Computed values

amorphous In-Ga oxide (In:Ga = 1:2), O atom (bonded to 2 In and 1 Ga; 2.77 Å from the defect) at an O vacancy holding one H (charge -1; as H on metal; the missing O was bonded to 2 Ga; nearest metals Ga at 1.4 Å, Ga at 1.7 Å, Ga at 2.6 Å, In at 2.9 Å and In at 3.5 Å) by HSE06 on r2SCAN geometries (remark: such values missed their lab check; a learned potential made the glass; metals trap two of the electrons, and in HSE06 such forms are almost never as stable as charge +1) => C_Q (e²qQ/h) of ¹⁷O 5.31 MHz
amorphous In-Ga-Zn oxide (In:Ga:Zn = 1:3:2), O atom (bonded to 1 In, 1 Ga and 1 Zn; 3.94 Å from the defect) at an O vacancy (charge +2; the missing O was bonded to 2 Ga; nearest metals Ga at 1.6 Å, Ga at 2.7 Å, Zn at 2.8 Å, Ga at 3.1 Å and In at 3.5 Å) by HSE06 on r2SCAN geometries (remark: such values missed their lab check; a learned potential made the glass; includes a lasting rearrangement of the glass) => C_Q (e²qQ/h) of ¹⁷O -4.45 MHz
a-Ga-Zn-O (cation ratio Ga:Zn = 1:5), O atom (bonded to 1 Ga and 2 Zn at 1.88 to 1.98 Å), defect-free, quenched sample 6 by LAK on r2SCAN geometries (remark: such values missed their lab check; a learned potential made the glass) => C_Q (e²qQ/h) of ¹⁷O 3.31 MHz
non-crystalline In–Ga–Zn oxide with [In]:[Ga]:[Zn] = 1:2:1, O atom (bonded to 1 In and 2 Zn; to 1 In, 1 Ga and 2 Zn without the defect; 2.30 Å from the defect) at an O vacancy (charge +2; the missing O was bonded to 1 In, 1 Ga and 1 Zn; nearest metals In at 2.1 Å, Zn at 2.3 Å, Ga at 2.6 Å, Ga at 3.7 Å and Ga at 3.9 Å) by LAK on r2SCAN geometries (remark: such values missed their lab check; a learned potential made the glass) => C_Q (e²qQ/h) of ¹⁷O 6.04 MHz
a-In-Zn-O (cation ratio In:Zn = 1:5), O atom (bonded to 1 In and 3 Zn; 3.00 Å from the defect) at an O vacancy (charge +2; the missing O was bonded to 1 In and 3 Zn; nearest metals Zn at 2.2 Å, In at 2.3 Å, Zn at 2.3 Å, Zn at 2.5 Å and Zn at 3.3 Å) by HSE06 on r2SCAN geometries (remark: such values missed their lab check; a learned potential made the glass) => C_Q (e²qQ/h) of ¹⁷O -2.17 MHz
a-In-Zn-O (cation ratio In:Zn = 2:1), O atom (bonded to 3 In and 1 Zn at 1.95 to 2.33 Å), defect-free, quenched sample 6 by LAK on r2SCAN geometries (remark: such values missed their lab check; a learned potential made the glass) => C_Q (e²qQ/h) of ¹⁷O 1.28 MHz
non-crystalline In–Ga–Zn oxide with [In]:[Ga]:[Zn] = 2:3:1, O atom (bonded to 2 In and 1 Ga; 2.35 Å from the defect) at an O vacancy (charge 0; the missing O was bonded to 2 In, 1 Ga and 1 Zn; nearest metals Zn at 1.6 Å, Ga at 1.7 Å, In at 2.4 Å, In at 2.6 Å and In at 3.5 Å) by r2SCAN meta-GGA (remark: such values missed their lab check; a learned potential made the glass) => C_Q (e²qQ/h) of ¹⁷O 5.17 MHz, quadrupole asymmetry parameter η 0.39
a-In-Ga-O (cation ratio In:Ga = 3:1), O atom (bonded to 3 In and 1 Ga; 2.58 Å from the defect) at an O vacancy with one H 3.2 Å away (charge -1; as H on metal; the missing O was bonded to 4 In; the metals nearest to the vacant site are In at 1.8 Å, In at 1.8 Å, In at 2.4 Å, In at 3.8 Å and In at 3.8 Å) by r2SCAN meta-GGA (remark: such values missed their lab check; a learned potential made the glass; metals trap two of the electrons, and in HSE06 such forms are almost never as stable as charge +1) => C_Q (e²qQ/h) of ¹⁷O -3.57 MHz, quadrupole asymmetry parameter η 0.47
non-crystalline In–Ga–Zn oxide with [In]:[Ga]:[Zn] = 5:1:6, O atom (bonded to 4 Zn; 2.62 Å from the defect) at interstitial H (charge -1; as H on metal; nearest metals Zn at 1.7 Å, In at 1.9 Å, Zn at 2.2 Å, Zn at 3.3 Å and Zn at 3.3 Å) by r2SCAN meta-GGA (remark: such values missed their lab check; a learned potential made the glass; usually not the lowest form at this charge) => C_Q (e²qQ/h) of ¹⁷O 0.99 MHz, quadrupole asymmetry parameter η 0.24
a-In-Zn-O (cation ratio In:Zn = 1:1), O atom (bonded to 2 In and 1 Zn; 3.28 Å from the defect) at an O vacancy (charge 0; the missing O was bonded to 2 In and 2 Zn; nearest metals Zn at 1.7 Å, In at 1.8 Å, In at 2.1 Å, Zn at 2.3 Å and Zn at 3.0 Å) by LAK on r2SCAN geometries (remark: such values missed their lab check; a learned potential made the glass) => C_Q (e²qQ/h) of ¹⁷O 3.76 MHz
amorphous In-Ga-Zn oxide (In:Ga:Zn = 1:4:1), O atom (bonded to 1 In and 2 Ga; 3.85 Å from the defect) at interstitial H (charge -1; as a hydroxyl; nearest metals Zn at 2.3 Å, Ga at 2.3 Å, In at 2.5 Å, Ga at 2.8 Å and Ga at 3.0 Å) by LAK on r2SCAN geometries (remark: such values missed their lab check; a learned potential made the glass; metals trap two of the electrons, and in HSE06 such forms are almost never as stable as charge +1) => C_Q (e²qQ/h) of ¹⁷O 5.34 MHz
a-Ga-Zn-O (cation ratio Ga:Zn = 1:1), O atom (bonded to 1 Ga and 3 Zn; 3.63 Å from the defect) at an O vacancy holding one H (charge -1; as H on metal; the missing O was bonded to 2 Ga and 2 Zn; nearest metals Ga at 1.1 Å, Ga at 1.7 Å, Zn at 2.3 Å, Zn at 2.4 Å and Zn at 3.5 Å) by r2SCAN meta-GGA (remark: such values missed their lab check; a learned potential made the glass; metals trap two of the electrons; the sign means little, as η is near 1) => C_Q (e²qQ/h) of ¹⁷O -2.38 MHz, quadrupole asymmetry parameter η 0.95
amorphous In-Ga-Zn oxide (In:Ga:Zn = 2:1:2), O atom (bonded to 3 In and 1 Zn at 2.02 to 2.18 Å), defect-free, quenched sample 7 by r2SCAN with semicore states (remark: such values missed their lab check; a learned potential made the glass) => C_Q (e²qQ/h) of ¹⁷O 1.76 MHz
amorphous InGaZnO4, O atom (bonded to 1 In, 1 Ga and 1 Zn; 2.79 Å from the defect) at an O vacancy holding one H (charge -1; as H on metal; the missing O was bonded to 2 In, 1 Ga and 1 Zn; nearest metals In at 1.8 Å, Zn at 1.9 Å, Ga at 2.3 Å, In at 2.6 Å and Zn at 3.0 Å) by r2SCAN meta-GGA (remark: such values missed their lab check; a learned potential made the glass; it may ionize in a larger cell; metals trap two of the electrons, and in HSE06 such forms are almost never as stable as charge +1) => C_Q (e²qQ/h) of ¹⁷O 5.19 MHz, quadrupole asymmetry parameter η 0.83
a-In-Zn-O (cation ratio In:Zn = 1:2), O atom (bonded to 1 In and 3 Zn; 2.44 Å from the defect) at interstitial H (charge +1; as a hydroxyl; nearest metals Zn at 2.3 Å, Zn at 2.5 Å, Zn at 2.5 Å, In at 2.6 Å and Zn at 2.7 Å) by r2SCAN meta-GGA (remark: such values missed their lab check; a learned potential made the glass) => C_Q (e²qQ/h) of ¹⁷O 3.71 MHz, quadrupole asymmetry parameter η 0.23
amorphous Ga-Zn oxide (Ga:Zn = 2:1), O atom (bonded to 2 Ga and 1 Zn; 3.35 Å from the defect) at an O vacancy (charge 0; the missing O was bonded to 2 Ga and 1 Zn; nearest metals Zn at 1.6 Å, Ga at 1.7 Å, Ga at 2.4 Å, Ga at 3.1 Å and Ga at 3.2 Å) by r2SCAN meta-GGA (remark: such values missed their lab check; a learned potential made the glass; the sign means little, as η is near 1) => C_Q (e²qQ/h) of ¹⁷O 5.16 MHz, quadrupole asymmetry parameter η 0.91
a-In-Ga-O (cation ratio In:Ga = 2:1), O atom (bonded to 2 In and 1 Ga at 1.90 to 2.21 Å), defect-free, quenched sample 3 by r2SCAN with semicore states (remark: such values missed their lab check; a learned potential made the glass) => C_Q (e²qQ/h) of ¹⁷O 4.53 MHz
amorphous Ga-Zn oxide (Ga:Zn = 1:2), O atom (bonded to 1 Ga and 3 Zn at 1.87 to 2.10 Å), defect-free, quenched sample 7 by LAK on r2SCAN geometries (remark: such values missed their lab check; a learned potential made the glass) => C_Q (e²qQ/h) of ¹⁷O -2.52 MHz
amorphous Ga2O3, O atom (bonded to 3 Ga at 1.85 to 1.95 Å) (the 3rd highest in coupling of 3 such), defect-free, quenched sample 6 by LAK on r2SCAN geometries (remark: such values missed their lab check; a learned potential made the glass) => C_Q (e²qQ/h) of ¹⁷O 2.08 MHz
non-crystalline In–Ga–Zn oxide with [In]:[Ga]:[Zn] = 1:1:2, O atom (bonded to 2 Ga and 1 Zn at 1.89 to 1.93 Å), defect-free, quenched sample 8 by r2SCAN with semicore states (remark: such values missed their lab check; a learned potential made the glass) => C_Q (e²qQ/h) of ¹⁷O 3.41 MHz
amorphous Ga-Zn oxide (Ga:Zn = 5:1), O atom (bonded to 3 Ga; 3.19 Å from the defect) at an O vacancy (charge 0; the missing O was bonded to 2 Ga and 1 Zn; nearest metals Ga at 1.6 Å, Ga at 1.7 Å, Zn at 2.6 Å, Ga at 3.0 Å and Ga at 3.3 Å) by HSE06 on r2SCAN geometries (remark: such values missed their lab check; a learned potential made the glass) => C_Q (e²qQ/h) of ¹⁷O 5.75 MHz
non-crystalline In–Ga–Zn oxide with [In]:[Ga]:[Zn] = 10:1:1, O atom (bonded to 4 In; 3.34 Å from the defect) at an O vacancy (charge 0; the missing O was bonded to 2 In, 1 Ga and 1 Zn; nearest metals In at 1.4 Å, Ga at 1.7 Å, In at 2.5 Å, Zn at 2.6 Å and In at 3.5 Å) by LAK on r2SCAN geometries (remark: such values missed their lab check; a learned potential made the glass) => C_Q (e²qQ/h) of ¹⁷O -2.60 MHz
a-In-Ga-O (cation ratio In:Ga = 1:5), O atom (bonded to 2 In and 1 Ga at 1.84 to 2.17 Å), defect-free, quenched sample 5 by r2SCAN with semicore states (remark: such values missed their lab check; a learned potential made the glass) => C_Q (e²qQ/h) of ¹⁷O -3.17 MHz
a-In-Ga-O (cation ratio In:Ga = 1:1), O atom (bonded to 4 In at 2.11 to 2.35 Å), defect-free, quenched sample 7 by r2SCAN with semicore states (remark: such values missed their lab check; a learned potential made the glass) => C_Q (e²qQ/h) of ¹⁷O 1.50 MHz